DFT results

Calculations on the etch step (*O)2SiF2 + HF(g) → (*O)SiF3 + *OH (HF breaking the Si-O back bond; once the site has reacted with 1 HF) on α-cristobalite SiO₂(101) slab terminated with F at an areal density of 4.9 nm⁻² (A_cell = 1.63 nm²) with HSE06-D3(BJ)//r²SCAN+rVV10 with a CCSD(T) cluster correction (remark: not checked against measurements) yield an adsorption energy of the pre-reaction complex (negative if exothermic) of -0.15 eV and an E_rxn (product minus isolated reactants) of -0.13 eV. Calculations on the reaction O-H* + Hf(NEtMe)4 → O-Hf(NEtMe)3* + HNEtMe (first ligand exchange) on hydroxylated α-Al2O3(0001), with 5.1 terminal OH and 5.1 bridging OH per nm² (in-plane supercell area 1.37 nm²) with rev-vdW-DF2//r²SCAN+rVV10 (remark: not checked against measurements) yield a precursor-state adsorption energy before reaction (negative = bound) of -0.76 eV, a reaction energy after desorption of the gaseous product, relative to the separated reactants of -1.27 eV, a reaction energy ΔE, separated reactants → separated products, at the most favorable site found of -1.34 eV, an energy change from separated reactants to products still adsorbed on the surface of -1.66 eV and an E_des (product) of 0.40 eV. With HSE06-D3(BJ)//r²SCAN+rVV10 with a ωB97M-V cluster correction, we obtain for the etch step (*Si)SiH2(OH) + H2O(g) → *SiH + SiH2(OH)2(g) (H2O breaking the last Si-Si back bond) on H-Si(111) surface with each top Si atom singly terminated (A_cell = 1.15 nm²) (remark: not checked against measurements) an adsorption energy of the pre-reaction complex (negative if exothermic) of -0.35 eV, a relative energy of the separated products (separated reactants = 0) of -0.81 eV, a relative energy of the adsorbed product state (separated reactants = 0) of -1.01 eV and an energy required to desorb the volatile reaction product of 0.20 eV. With ωB97M-V//r²SCAN+rVV10, we obtain for the etch step CF4(g) → CF3 (on 1 O and 1 Sr) + F (on 4 Sr and 1 Ti) (CF4 breaking its C-F bond) on bare tetragonal SrTiO3(001), SrO-ended (1.21 nm² cell) (remark: not checked against measurements) an adsorption energy of the unreacted molecule (negative = exothermic) of -0.29 eV and an energy change from the separated reactants to the product of -3.35 eV. With r²SCAN+rVV10, we obtain for the reaction O-H* + ZrCl4 → O-ZrCl3* + HCl (first ligand exchange) on amorphous HfO₂ with 6.7 OH groups per square nanometer (in-plane supercell area 1.19 nm²) (remark: not checked against measurements; one patch of a glass that a learned potential made) a precursor-state adsorption energy before reaction (negative = bound) of -2.75 eV, a reaction energy after desorption of the gaseous product, relative to the separated reactants of -1.43 eV, a reaction energy ΔE, separated reactants → separated products, at the most favorable site found of -1.50 eV, an energy change from separated reactants to products still adsorbed on the surface of -1.44 eV and an E_des (product) of 0.02 eV. Calculations on the etch step (*Ge)(*Si)SiF2 + HF(g) → (*Si)SiF3 + *GeH (HF breaking the Si-Ge back bond; once the site has reacted with 1 HF) on H-terminated Si₀.₅Ge₀.₅(100)-(2×1) surface with one H per dimer atom (Si site, starting bond distances to F/F/Si/Ge = 1.60/1.60/2.35/2.38 Å, 1.22 nm² cell) with ωB97M-V//r²SCAN+rVV10 with a CCSD(T) cluster correction (remark: not checked against measurements; one random arrangement of the alloy) yield an adsorption energy of the unreacted molecule (negative = exothermic) of -0.14 eV and an energy change from the separated reactants to the product of -1.09 eV. Calculations on the reaction NH2* + aniline → NHPh* + NH3 (surface group's replacement) on AlN(10-10), with one NH2 on each top Al and one H on each top N (0.93 nm² cell) with r²SCAN+rVV10 (remark: not checked against measurements) yield an energy of adsorption of the unreacted species (exothermic taken as negative) of -0.65 eV, a ΔE from infinitely separated reactants to infinitely separated products of -0.22 eV, a ΔE_rxn (separated reactants → separated products, best site found) of -0.31 eV and a relative energy of the adsorbed product state before desorption (separated reactants = 0) of 0.84 eV. With r²SCAN+rVV10, we obtain for the reaction H(g) + H* → H2(g) (abstraction by a radical) at a surface C atom on H-covered diamond(111) (in-plane supercell area 0.88 nm²) (remark: not checked against measurements) a precursor-state adsorption energy before reaction (negative = bound) of -0.12 eV, a reaction energy after desorption of the gaseous product, relative to the separated reactants of -0.27 eV, an energy change from separated reactants to products still adsorbed on the surface of -0.34 eV and an E_des (product) of 0.07 eV. With RPBE//r²SCAN+rVV10, we obtain for the reaction SiH2Cl2(g) → SiH2Cl* + Cl* (dissociative adsorption; SiH2Cl goes to the Ge atom and Cl to the Sn atom) at the two atoms of one dimer (bare Ge and bare Sn) on otherwise H-terminated Ge(001)-(2×1) (in-plane supercell area 2.56 nm²) (remark: not checked against measurements) a precursor-state adsorption energy before reaction (negative = bound) of 0.41 eV and an energy change on going from the separated reactants to the product of -0.60 eV. Calculations on the ligand transfer F* + SiCl2(CH3)2 → Cl* + SiFCl(CH3)2, which hands Cl to a top Zr atom (originally bonded to 6 F) on β-ZrF4(100) (1.54 nm² cell) with rev-vdW-DF2//r²SCAN+rVV10 (remark: not checked against measurements) yield an adsorption energy of the unreacted molecule (negative = exothermic) of -0.67 eV, a ΔEr from isolated reactants to desorbed products of -0.15 eV, a reaction energy with products still adsorbed, relative to the separated reactants of -0.61 eV and a reaction energy of the product desorption step of 0.46 eV. With HSE06-D3(BJ)//r²SCAN+rVV10 with a ωB97M-V cluster correction, we obtain for the etch step (*Ge)2(*GeH)GeF + HCl(g) → (*Ge)2GeClF + *GeH2 (HCl breaking the Ge-Ge dimer bond) on dimerized Ge(100)-(2×1) with one terminal Ge-H bond per dimer atom (A_cell = 1.28 nm²) (remark: not checked against measurements) an adsorption energy of the pre-reaction complex (negative if exothermic) of -0.33 eV and an E_rxn (product minus isolated reactants) of -0.81 eV. Calculations on the etch step NF3(g) → F (on 1 Ru) + NF2 (on 1 Ru) (NF3 breaking its N-F bond) on clean (110) surface of RuAl (1.00 nm² slab cell) with rev-vdW-DF2//r²SCAN+rVV10 (remark: not checked against measurements; its electronic state is in doubt; r2SCAN+rVV10's magnetism here may be an artefact) yield an adsorption energy of the unreacted molecule (negative = exothermic) of -0.65 eV and an energy change from the separated reactants to the product of -2.55 eV.